Simulation summary

| Crystal | Case | Method | Remark | Reaction energy (final less initial state) [eV] |
|---|---|---|---|---|
| a regular Si-Si bond near the interface of SiO2 on Si0.75Ge0.25(001) strained to Si | 1.6 Å into the Si0.75Ge0.25 from interface 1, total charge 0, reaction: Si-Si + HCl → Si-Cl + H-Si | r2SCAN+rVV10 | one path at one site in one model; not checked against measurements | 0.47 |
| near-interface Ga dangling bond with three N back-bonds at SiO2 on both polar faces of Al0.25Ga0.75N | 0.6 Å into the Al0.25Ga0.75N from interface 1, the metal face, (0001), of Al0.25Ga0.75N against SiO2, total charge 0, reaction: Ga• + H2O → Ga-OH + H | HSE | one path at one site in one model; the released atom ends up bonded, not free; an end point may not be fully relaxed; may include a change elsewhere in the stack; the end is hardly a minimum; the reactants have a lower arrangement; the products have a lower arrangement; not checked against measurements | 1.80 |
| near-interface oxygen vacancy in a-HfO2/a-InGaZn4O7 | 5.5 Å into the amorphous HfO2 from interface 2, total charge +2, reaction: H in the O vacancy + H on a nearby anion → the vacancy + H2 | HISS | one path at one site in one model; the H2 is bound to the site; the reactants have a lower arrangement; not checked against measurements | 1.47 |
| near-interface trivalent carbon defect (C in place of a top-layer Si, bound to three C) in model 4 of the polar-face SiO2/4H-SiC stack | 0.9 Å into the 4H-SiC from interface 1, the Si face, (0001), of 4H-SiC against SiO2, total charge 0, reaction: C-H + HF → C-F + H2 | HISS | one path at one site in one model; an end point may not be fully relaxed; not checked against measurements | 1.10 |
| regular Si-Si bond near the interface of SiO2 on relaxed Si0.25Ge0.75(001) | 0.7 Å into the Si0.25Ge0.75 from interface 2, total charge 0, reaction: Si-Si + H2 → Si-H + H-Si | HSE | one path at one site in one model; not checked against measurements | -0.34 |
| O vacancy close to the o-Hf0.5Zr0.5O2(100)/a-SiO2 heterointerface | 0.6 Å into the amorphous SiO2 from interface 1, total charge 0, reaction: among the atoms of the O vacancy + H2, a step that breaks Zr-H, Hf-H and Si-H and forms Zr-H, Hf-H and Si-H | RPBE | one path at one site in one model; not checked against measurements | 0.00 |
| near-interface oxygen vacancy in a-Al2O3/a-InGaZn4O7 | 5.2 Å into the amorphous Al2O3 from interface 1, total charge +1, reaction: H in the O vacancy → the vacancy + H on a nearby anion | HISS | one path at one site in one model; the products have a lower arrangement; not checked against measurements | 2.94 |
| SiO2 on (001)-oriented Si | Si dangling bond (backed by three Si, a model of the Pb1 centre) near the interface, 0.6 Å into the Si from interface 2, total charge 0, reaction: Si-H + NH3 → Si-NH2 + H2 | r2SCAN+rVV10 | one path at one site in one model; an end point may not be fully relaxed; the path dips below its start; not checked against measurements | -0.71 |
| threefold-coordinated Ga with a dangling bond, bonded to two As and one O, near the interface of Al2O3 on the Ga-terminated GaAs(001) surface | 0.8 Å into the GaAs from interface 1, the upper cation-terminated (001) face of GaAs against Al2O3, total charge 0, reaction: Ga-H + HF → Ga-F + H2 | r²SCAN | one path at one site in one model; the start is hardly a minimum; the products have a lower arrangement; not checked against measurements | -1.37 |
| Si dangling bond back-bonded to one Ge, one O and one Si near the interface of HfO2/SiO2 on Si0.75Ge0.25(001) pseudomorphically strained to Si | 0.6 Å into the Si0.75Ge0.25 from interface 1, the upper (001) face of Si0.75Ge0.25 against SiO2, total charge -1, reaction: Si-H + H in a bond of the channel → bare Si + H2 | HISS | one path at one site in one model; the bonds that change differ from those named; an end point may not be fully relaxed; the same calculation in HSE06 missed its lab check | -1.02 |
| near-interface oxygen vacancy in a-SiO2/a-InGaZnO4 | 1.3 Å into the amorphous SiO2 from interface 2, total charge +1, reaction: among the atoms of Si-H-Si, a step that breaks In-O, Zn-O, Zn-O, O-Si and Si-H and forms In-O, Zn-O, Si-Si and O-H | HSE | one path at one site in one model; an end point may not be fully relaxed; the path dips below its end; the products have a lower arrangement; not checked against measurements | 2.80 |
| non-defect Ga-O bond near the interface of a-InGa3Zn2O8 covered by a-HfO2 | 2.2 Å into the amorphous InGa3Zn2O8 from interface 1, total charge 0, reaction: Ga-O + NH3 → Ga-NH2 + H-O | r2SCAN+rVV10 | one path at one site in one model; the products have a lower arrangement; not checked against measurements | 1.00 |